Simulation summary

crystal & system & method & remark & restoring force on the departing fragment at 23.8 fs [eV/Å] & restoring force on the departing fragment at 50.8 fs [eV/Å] & restoring force on the departing fragment at 88.3 fs [eV/Å] & restoring force on the departing fragment at 134.8 fs [eV/Å] & restoring force on the departing fragment at 200.8 fs [eV/Å] & restoring force on the departing fragment at 274.44 fs [eV/Å] \\
\hline
amorphous HfO2 with 6.7 OH per nm², then modified (added HCl: 5.0 per nm²) & recoil ejection of HfCl3 from the surface, kick along the outward normal to the group HfCl3 as a whole with ligands that it shared with its neighbours, which has 4 Hf-O and 1 Cl-Hf bonds to the surface and whose Hf lies 1.85 Å below the highest atom, 1.19 nm² cell at 0 K, one trajectory after a recoil of 8.154 eV, the departing fragment being the kicked atoms with any ligands that hung on them, less any that have broken away & r2SCAN molecular dynamics & may be off, as the trajectory didn't conserve energy well; a learned potential made the glass & 5.57 & 4.23 & 2.12 & 1.53 & 0.35 & -1.02 \\